Calculated properties

Formula; Space group; Case; observed; Theory; Remark; Result
YScCl6; R3; 2D slab, number of layers: 1; -; DFT (LDA); -; theoretical band gap 4.01 eV
Ga4Al3As7; R3m; silicon dopant on an aluminum site (site 2 of 3), 1/9 substitution; -; DFT (r2SCAN); -; substitution energy 2.20 eV
TaNbO5; C2/m; neutral Nb-on-Ta antisite, 28-atom cell; -; revPBE; -; "theoretical widest gap near the Fermi level 1.770 eV; theoretical gap between filled and empty levels 1.770 eV"
beta-Si3N4; -; carbon dopant on a nitrogen site (site 2 of 2), 12.5% C doping; -; DFT (LDA); doubtful; "net spin moment of the cell 0.111 μB; largest spin moment on one atom 0.082 μB"
ordered Hf0.5Zr0.5O2; Pc; -; -; AM05; doubtful: it includes the strain energy of another functional's geometry; energy of mixing from HfO2 and ZrO2 in the P21/c structure 0.848 meV/atom
bcc In; -; (0 0 1) slab, 9.5 Å thick film; -; DFT (PBE); -; "mean distance to the nearest neighbour 3.238 Å; distance between the film's outermost nuclei 7.190 Å; shortest distance between two atoms 3.221 Å"
W2Ni; I4/mmm; (1 0 0) slab, 8.0 Å thick film; -; DFT (PBEsol); -; "mean distance to the nearest neighbour 2.555 Å; distance between the film's outermost nuclei 6.073 Å; shortest distance between two atoms 2.520 Å"
Pd2GaSb; Pmn21; (1 0 0) slab, 5.6 Å thick film; -; DFT (PBEsol); -; "mean distance to the nearest neighbour 2.525 Å; distance between the film's outermost nuclei 3.971 Å; shortest distance between two atoms 2.476 Å"
Nb5C2N3; P-6m2; silicon dopant on a carbon site, 1/8 substitution; -; DFT (PBE); -; density of states within about 0.4 eV of the Fermi level 0.451 states/eV per atom
CrOCl; -; neutral O vacancy in a sheet, 24-atom cell; -; vdW-DF-C09; -; "net spin moment of the cell 24 μB; largest spin moment on one atom 2.811 μB"
β-BaZn2P2; -; (1 0 0) slab, 7.9 Å thick film; -; optB86b-vdW; doubtful: it includes the strain energy of another functional's geometry; surface energy 0.97 J/m2
NbWTe4; P-6m2; neutral Te vacancy (next to 3 Nb), 24-atom cell; -; rev-vdW-DF2; doubtful: a reported test of magnetic order or of stability may not show what is said of it; largest shift of a host atom 0.434 Å
GaSb; -; (110) thin film, ~11 Å thick; -; PBE0@PBE; -; electron affinity 3.50 eV
As2S3; P-1; 2D slab, number of layers: 1; -; PET-MAD-S 1.6+D3(BJ) (machine-learned potential); -; energy of formation -0.15 eV/atom
CdSc2S4; I-4; zinc dopant on a scandium site (site 2 of 2), 1/10 substitution; undoped CdSc2S4 (spinel, Fd-3m): optical gap = 2.3 eV (optical absorption); DFT (r2SCAN); -; "theoretical widest gap near the Fermi level 2.649 eV; theoretical gap between filled and empty levels 0.000 eV"
ordered Sn0.25Si0.25Ge0.5SSe; Pm; -; -; PBE+D3(BJ); -; "mean distance from Sn to its 6 nearest neighbours 2.604 Å; mean distance from Si to its 6 nearest neighbours 2.425 Å"